Simulation summary

Q: What does HSE06-D3(BJ)//r2SCAN+rVV10 give for the reaction O-Mg(C5H5)* + H2O2 → O-Mg(OOH)* + CpH (co-reactant's ligand exchange; following O-H* + MgCp2 → O-Mg(C5H5)* + CpH; the grafted Mg is bonded to one O and one OH of the surface) on α-cristobalite SiO2(101) with 4.9 single silanols per nm² (1.63 nm² cell) (remark: r2SCAN+rVV10 missed its lab check on barriers; a lower path may exist)?
A: The reaction barrier with respect to the adsorbed initial state is 0.50 eV, the E(TS) − E(separated reactants) is -0.30 eV, the reverse energy barrier from the product state before desorption is 0.51 eV and the overall activation energy (maximum energy increase from any state to any later state, including desorption) is 0.70 eV.